r²SCAN gives Ni3SiP12 (space group R-3) a magnetic moment per atom of 0.0 μ_B/atom. r2SCAN+rVV10 gives the (001) CsMgAs surface (space group P4/nmm) an E_vac − E_VBM (semilocal DFT) of 1.53 eV and a semi-local DFT electron affinity (EA) of 0.15 eV. r²SCAN gives the (0001) HfHgB surface (space group P-3m1) a surface formation energy of 1.0 J/m². r²SCAN gives TmNi2Si2 (space group I4/mmm) a bulk modulus of 153 GPa. r²SCAN predicts that the dilute limit of Li doping in LiMg7B16 (space group P6/mmm) has a dissolution energy of the dopant of 0.17 eV, a dopant solution energy at the solubility limit of 0.67 eV, a change in supercell volume induced by a single dopant atom of -1.9 Å3 and a binding energy of the impurity-vacancy pair of 0.05 eV. r²SCAN gives the (103) Fe2Co surface (space group I4/mmm) a vacuum work function of 4.9 eV. r²SCAN predicts that Sc2MnAl3 (space group P63/mmc) has a mean atomic volume of 18 Å³/atom. r2SCAN+rVV10 gives Nb4In2SnB2 (space group P-6m2) a bulk modulus of 138 GPa. r²SCAN predicts that the (01-11) Ba3MgSi2O8 surface (space group P-3m1) has a surface formation energy of 0.9 J/m². r²SCAN predicts that NaScHf2S6 (space group P-31m) has a magnetic moment per atom of 0.0 μ_B/atom. r²SCAN predicts that ZnP6ON10 (space group C2/m) has a r2SCAN high-frequency relative permittivity of 4.29. r²SCAN predicts that Ruddlesden-Popper SrLa2Al2O7 (space group I4/mmm) has a magnetic moment per atom of 0.0 μ_B/atom.